{"formula": "(101) surface of α-cristobalite SiO2 with 4.9 Q³ silanols/nm²", "case": "band of the O-H stretch of hydrogen-bonded OH bonded to Si (the higher in wavenumber of 2 such; one mode per cell) at the reacting site after the step Si-O-H* + HfCl4 → Si-O-HfCl3* + HCl (earlier: SiCl4 binds at O-H and loses Cl as HCl, then H2O replaces the grafted group's Cl with OH, releasing HCl (three times)), 1.6 nm² cell", "xc": "r2SCAN+rVV10", "remark": "such values missed their lab check in r2SCAN+rVV10; the product may have lower forms; rough for a hydrogen-bonded group", "band position with Morse anharmonic correction [cm^-1]": 3343}